DFT results

AuBr₆NiRb₂ (space group I4/mmm, tetragonal) was studied in DFT-HSE06, where its calculated direct band gap equals 1.03 eV.
Within r2SCAN+rVV10, Ce(IO3)4 (space group P42/n) is found to have an electron occupation of the 5d subshell per cerium atom of 1.3, a DOS-weighted average of E − E_VBM over occupied Ce 5d states of -3.55 eV, an electron occupation of the 4f subshell per cerium atom of 0.8, a DOS-weighted average of E − E_VBM over occupied Ce 4f states of -1.30 eV, an electron occupation of the 5p subshell per iodine atom of 2.2 and a DOS-weighted average of E − E_VBM over occupied I 5p states of -4.80 eV.
Ba₂In₂Se₅ (space group Pbca, orthorhombic) was studied in DFT-HSE06, where its calculated direct band gap equals 2.36 eV and its calculated SOC-corrected band gap equals 2.29 eV.
AuFePdPt (space group P4mm, tetragonal) was studied in DFT-r2SCAN, where its mean atomic volume equals 15.2 A^3/atom.
Ag₂In₃Mg₃ (space group R32, rhombohedral) was studied in DFT-r2SCAN, where its ΔEf equals -0.10 eV per atom.
CrSb2Se4 (space group C2/m) was studied in DFT-HSE06, where its calculated band-gap energy equals 0.17 eV.
Within DFT-r2SCAN, ordered Sr₀.₇₅Ca₀.₂₅Mg (space group P4/mmm, tetragonal) is found to have a reflectance at 450 nm of 59 %, a reflectance at 550 nm of 61 %, a reflectance at 633 nm of 55 % and a reflectance at 650 nm of 54 %.
Within DFT-r2SCAN, CsMgO₄P (space group Pnma, orthorhombic) is found to have a r²SCAN energy gap without spin-orbit interaction of 5.28 eV.